C$_{8}$H$_{6}$O$_{6}$Pb (#2) / r2SCAN+rVV10 / B/G 2.14 / longitudinal speed of sound 4.01 km s⁻¹ / speed of sound (transverse waves) 2.15 km s⁻¹ / average elastic wave velocity v$_{m}$ 2.40 km s⁻¹ / Θ$_{D}$ 335 K / minimum lattice contribution to the thermal conductivity 1.0 W/mK
AuSbBr4 (C2/c) / r2SCAN+rVV10 / Au 5d electron count per atom (filled states) 9.7 / barycentre of the filled part of the Au 5d band referenced to the valence band edge E$_{v}$ -2.06 eV / Sb 5s electron count per atom (filled states) 2.0 / barycentre of the filled part of the Sb 5s band referenced to the valence band edge E$_{v}$ -7.86 eV / Sb 5p electron count per atom (filled states) 2.1 / Br 4p electron count per atom (filled states) 5.3
SrLaAgS3 (C2/m) / r2SCAN+rVV10 / V$_{zz}$(Ag) -6.21 ×10²¹ V/m² / EFG asymmetry (Ag) 0.06 / V$_{zz}$(Sr) -3.03 ×10²¹ V/m² / EFG asymmetry (Sr) 0.47 / Sr quadrupolar coupling magnitude 22.4 MHz / highest nuclear quadrupole resonance frequency of strontium 3.66 MHz
CaScSn (Pnma) / DFT (r2SCAN) / formation enthalpy -0.67 eV atom⁻¹
WTaS$_{4}$ (#35) / r2SCAN+rVV10 / cell volume per atom 19.0 Å³ per atom
Sc3Ni2Ru (P4/mmm) / DFT (r2SCAN) / 11 component of the elastic stiffness tensor in Voigt notation 214 GPa / 12 component of the elastic stiffness tensor in Voigt notation 82.2 GPa / 13 component of the elastic stiffness tensor in Voigt notation 89.4 GPa / 33 component of the elastic stiffness tensor in Voigt notation 189 GPa / 44 component of the elastic stiffness tensor in Voigt notation 52.0 GPa / 66 component of the elastic stiffness tensor in Voigt notation 55.3 GPa
C$_{10}$H$_{10}$N$_{4}$ (#2) / r2SCAN+rVV10 / mean Bader atomic volume of carbon 8.9 Å³ / mean Bader atomic volume of hydrogen 5.9 Å³ / mean Bader atomic volume of nitrogen 15.7 Å³
Mg$_{9}$YSr$_{2}$ (#166) / DFT (r2SCAN) / average Bader charge of Sr 1.18 e / average Bader charge of Y 1.31 e / average Bader charge of Mg -0.41 e
C$_{8}$H$_{8}$Br$_{4}$ (#14) / r2SCAN+rVV10 / hull distance 183 meV atom⁻¹ / E$_{coh}$ 4.30 eV atom⁻¹ / ρ 2.73 g cm⁻³
CaLi$_{2}$GeCl$_{6}$ (#15) / hybrid DFT (HSE06) / calculated direct gap E$_{g}$^dir 5.18 eV / calculated band gap in the presence of spin-orbit coupling 5.14 eV
OsBaRb$_{2}$O$_{6}$ (#148) / DFT (r2SCAN) / Rb 4p electron count per atom (filled states) 6.0 / barycentre of the filled part of the Rb 4p band referenced to the valence band edge E$_{v}$ -9.42 eV / Ba 5p electron count per atom (filled states) 5.8 / barycentre of the filled part of the Ba 5p band referenced to the valence band edge E$_{v}$ -10.47 eV / Os 5d electron count per atom (filled states) 4.6 / barycentre of the filled part of the Os 5d band referenced to the valence band edge E$_{v}$ -5.28 eV
BaCuTe$_{2}$O$_{6}$ (#15) / r2SCAN+U / Curie–Weiss temperature -12 K